| compound | space group | case | theory | remark | result |
|---|---|---|---|---|---|
| Ni5Pd3B4 | Cm | - | r2SCAN | - | mean distance from Pd to its 3 nearest neighbours 2.184 Å; mean distance from Ni to its 3 nearest neighbours 2.046 Å |
| Cs2TaBr6 (cesium tantalum bromide) | Fm-3m, no. 225 | (110) slab, 11.3 Å thin film | SOGGA | - | density of states within about 0.2 eV of the Fermi level 1.245 states/eV per atom |
| Hf-Fe-Pt compound Hf3FePt12 | P4/mmm, no. 123 | neutral Pt_Hf defect (site 1 of 2), periodic cell with 32 atoms | r2SCAN+rVV10 | - | density of states within about 0.4 eV of the Fermi level 0.617 states/eV per atom; spin polarisation near the Fermi level -13.93 %; largest spin moment on one atom 3.706 μB |
| Ga3Al4P4As3 | R3m | S substituting for P (site 2 of 4), 1 in 12 | r2SCAN | doubtful | net spin moment of the cell 0.266 μB; largest spin moment on one atom 0.018 μB |
| Sr-Ru-Ir-Ga compound SrRuIr2Ga4 | R-3m, no. 166 | Co_Ru defect, on 1 of 4 sublattice sites | r2SCAN+rVV10 | - | density of states within about 0.4 eV of the Fermi level 0.353 states/eV per atom |
| Hf-Zr-Mo compound HfZrMo | - | (100)-oriented slab, thickness ~8 Å, Ti replacing the outermost Zr atoms | r2SCAN | - | density of states within about 0.2 eV of the Fermi level 1.304 states/eV per atom |
| Fe-Ir-Ni compound Fe4Ir7Ni | P-3m1, no. 164 | - | PBEsol | - | density of states within about 0.4 eV of the Fermi level 1.157 states/eV per atom; spin polarisation near the Fermi level 7.57 %; shear modulus (Hill average) 174.0 GPa; Young's modulus (Hill average) 433.3 GPa; elastic constant C11 565.4 GPa; elastic constant C12 168.3 GPa |
| Ba-Sr-Ca compound Ba2Sr2Ca3 | R-3m, no. 166 | neutral Sr_Ca defect (next to 2 Ba and 6 Sr), 28-atom simulation cell, with respect to the elemental phases | PBEsol | - | defect formation energy -0.04 eV |
| GaInS2Se | Cmc21, no. 36 | 2D slab, 1 ML | rVV10 | - | ionization potential 6.63 eV |
| WV2IrO8 (tungsten vanadium iridium oxide) | Imm2, no. 44 | Sc_V defect (site 2 of 2), on 1 of 6 sublattice sites | PBEsol | - | substitution energy -2.31 eV |
| Ti-Nb-Al compound Ti2NbAl9 | I4/mmm, no. 139 | - | TM | - | density of states within about 0.4 eV of the Fermi level 0.356 states/eV per atom |
| Ti-Ta-Ru compound Ti3TaRu2 | P4/mmm, no. 123 | (110) slab, 6.5 Å thin film | r2SCAN | - | mean distance to the nearest neighbour 2.591 Å; distance between the film's outermost nuclei 4.451 Å; shortest distance between two atoms 2.476 Å |
| LiCu2TaS4 (lithium copper tantalum sulfide) | P-42m, no. 111 | - | G0W0+BSE | - | binding energy of the lowest direct exciton 0.786 eV; refractive index at 589 nm with excitons 2.486 |
| CoRaO6At | P312, no. 149 | - | HSE12 | - | calculated band gap 3.17 eV |
| L10 CuAu | - | Ti_Cu defect, on 1 of 16 sublattice sites | r2SCAN+SOC | - | density of states within about 0.4 eV of the Fermi level 0.329 states/eV per atom |
| Au-Cu compound AuCu5 | Cmmm, no. 65 | (010) slab, 11.0 Å thin film | PBEsol | doubtful | density of states within about 0.2 eV of the Fermi level 0.284 states/eV per atom |